Sc5Ge3 (P63/mcm) / r2SCAN meta-GGA / unscreened plasma energy ħω_pl: 1.7 eV / Fermi velocity vF (rms): 0.20 ×10⁶ m/s / density of states at the Fermi level for both spins: 0.58 per eV per atom / electron-phonon coupling strength: 0.22 / electron–phonon transport coupling constant λtr: 0.25 / energy below which phonons contribute 50% of the transport coupling constant λtr: 21 meV
Ag2SrS2 (P-3m1), p-type conduction / r2SCAN + spin-orbit coupling / thermopower at room temperature for a doping level of 1e+18 cm⁻³: 602 μV K⁻¹ / thermopower at room temperature for a doping level of 1e+19 cm⁻³: 406 μV K⁻¹ / thermopower at room temperature for a doping level of 1e+20 cm⁻³: 226 μV K⁻¹ / thermopower at room temperature for a doping level of 1e+21 cm⁻³: 92 μV K⁻¹
ZnBaGe (P63/mmc), p-type conduction / HSE06 + spin-orbit coupling / maximum PF/τ at room temperature: 0.91 ×10¹⁰ W/(m K² s) / maximum PF/τ at 600 K: 4.4 ×10¹⁰ W/(m K² s) / maximum PF/τ at 900 K: 10 ×10¹⁰ W/(m K² s)
Zn2BeO3 (Imm2), electrons / r2SCAN + spin-orbit coupling / thermopower at 600 K for a doping level of 1e+18 cm⁻³: -435 μV K⁻¹ / thermopower at 600 K for a doping level of 1e+19 cm⁻³: -243 μV K⁻¹ / thermopower at 600 K for a doping level of 1e+20 cm⁻³: -88 μV K⁻¹
BeMgSi2P4 (I-4) / r2SCAN meta-GGA / Be–P nearest-neighbor distance: 2.23 Å / Si–P nearest-neighbor distance: 2.25 Å / Mg–P nearest-neighbor distance: 2.47 Å
C12H8Br2MnN4 (Pnnm) / r2SCAN+rVV10 and HSE06 (remark: has imaginary modes) / high-frequency dielectric constant: 2.82 / real part of the refractive index: 1.68 / birefringence: 0.240 / sub-bandgap reflectance: 0.064 / high-frequency polarizability α∞: 32.2 Å³ per formula unit / wavenumber of the highest-lying longitudinal polar phonon: 3224 1/cm
AgNa2As (Cmcm) / HSE06 + spin-orbit coupling / intrinsic a-axis thermopower at 600 K: -273 μV K⁻¹ / intrinsic a-axis thermopower at 900 K: -314 μV K⁻¹ / intrinsic Seebeck coefficient along the b axis at 600 K: -552 μV K⁻¹ / intrinsic Seebeck coefficient along the b axis at 900 K: -361 μV K⁻¹ / Sc (undoped, 600 K): -486 μV K⁻¹ / Sc (undoped, 900 K): -337 μV K⁻¹
rock-salt YP (Fm-3m) / r2SCAN meta-GGA / electron-phonon coupling strength: 0.10 / partial λ of the lowest three phonon branches relative to λ_tot: 9 % / superconducting Tc: 0.00 K / superconducting Tc from anisotropic theory: 0.00 K / γ (with electron-phonon mass enhancement): 0.37 mJ/(K² mol of formula units) / density of states at the Fermi level for both spins: 0.07 per eV per atom
cadmium metaarsenate (P-31m) / r2SCAN meta-GGA / u_rms of Cd along c at 298 K: 0.069 Å / Cd RMS displacement ⊥ c at 298 K: 0.082 Å / u_rms of As along c at 298 K: 0.067 Å / As RMS displacement ⊥ c at 298 K: 0.055 Å / u_rms of O along c at 298 K: 0.077 Å / O RMS displacement ⊥ c at 298 K: 0.071 Å
vanadium(IV) oxide(B) (C2/m) / DFT (PBEsol) / plasma frequency of the majority-spin carriers: 1.7 eV / majority-spin density of states at the Fermi level: 0.44 per eV per atom / λ (majority spin): 0.96 / majority-spin transport electron-phonon coupling constant: 0.95
TaBa2Li3N4 (C2/c) / r2SCAN meta-GGA / wavenumber of the highest-lying longitudinal polar phonon: 839 1/cm
VMo3Se8 (P-6m2), at 300 K / r2SCAN+rVV10 / frequency at which the normalised accumulated lattice thermal conductivity for 100 nm crystallites reaches 50%: 84 1/cm / frequency at which the normalised accumulated lattice thermal conductivity for 100 nm crystallites reaches 90%: 141 1/cm